Simulation summary

[hybrid DFT (HSE06)] NbCu2 (I4/mmm): electronic density of states near the Fermi level (within about 0.2 eV) = 0.589 states/eV per atom, mean carrier speed at the Fermi energy = 6.402 10⁵ m/s, Hill shear modulus = 42.24 GPa, Hill Young's modulus E_H = 115.8 GPa, C11 = 202.6 GPa, C12 = 135.9 GPa